First-principles data

formula  space group  theory  volume [Å³ per atom]
MnGa  I4_1/amd, tetragonal  r2SCAN meta-GGA  14.1
La3NiRh2Sn3  P-62m, hexagonal  r2SCAN meta-GGA  22.6
Ni5(Se2O5)2(HSeO3)2Cl4  C2/c  r²SCAN+U  15.7
HfTiB3  Cmcm, orthorhombic  r2SCAN meta-GGA  10.3
Ru2SnSi  P4/mmm, tetragonal  r2SCAN meta-GGA  14.5
LaCo2AlC  Cmcm, orthorhombic  r2SCAN meta-GGA  15.2
MgRhIn4  I4/mcm, tetragonal  r2SCAN meta-GGA  21.6
CsRhS2  R-3m, rhombohedral  r2SCAN meta-GGA  22.4
TaPdPt  Ama2, orthorhombic  r2SCAN meta-GGA  16.0
K2WF7  C2/c, monoclinic  r²SCAN+U  16.5
Ba2AuZn7  P-4m2  r2SCAN meta-GGA  22.1
La5Ag3  P63/mcm  r2SCAN meta-GGA  30.9
Ba3Al2SnGe  Imm2, orthorhombic  r2SCAN meta-GGA  34.1
Ag3Ga8  Pm-3m, cubic  r2SCAN meta-GGA  19.1
Fr5PdO2Se  P4/mmm, tetragonal  r²SCAN+rVV10  38.3
Sc12Ni5Bi  Immm, orthorhombic  r2SCAN meta-GGA  19.9